* amorphous AlF3 (a-AlF3), ligand transfer F* + Si(CH3)4 → CH3* + SiF(CH3)3, which hands CH3 to a top Al atom (originally bonded to 5 F), lateral cell area of 1.39 nm²: transition-state theory on HSE06-D3(BJ)//r2SCAN+rVV10 (remark: r2SCAN+rVV10 missed its lab check on barriers; a lower path may exist; one site of one small amorphous model) log10 k_ads→TS (s⁻¹) at 150 °C, adsorbed state as reactant -12.1, log10 k_ads→TS (s⁻¹) at 250 °C, adsorbed state as reactant -7.5, log10 k_ads→TS (s⁻¹) at 350 °C, adsorbed state as reactant -4.4
* amorphous InGaZnO4, Zn atom (neighbours O at 1.92, 1.98 and 2.14 Å; H at 1.64 Å; nearest metal Zn at 2.72 Å; 1.64 Å from the defect) at an O vacancy holding one H (charge -1; as H on metal; the missing O was bonded to 2 In, 1 Ga and 1 Zn; nearest metals In at 1.6 Å, In at 2.0 Å, Zn at 2.2 Å, Ga at 3.3 Å and Ga at 3.4 Å): HSE06 ΔSCF on r2SCAN geometries (remark: not checked against measurements; a learned potential made the glass; metals trap two of the electrons, and in HSE06 such forms are almost never as stable as charge +1; without the cell's charged background, about 0.2 eV higher per unit of positive charge) ΔBE(Zn 2p) relative to the Zn mean in the defect-free film 0.09 eV